Calculated properties

(101) Bi2RhSr surface (P4/nmm, tetragonal)
functional: r2SCAN+rVV10
surface energy: 0.59 J/m²

(0001) Bi2Sr2Te5 surface (P-3m1, trigonal)
functional: r2SCAN+rVV10
surface energy: 0.15 J/m²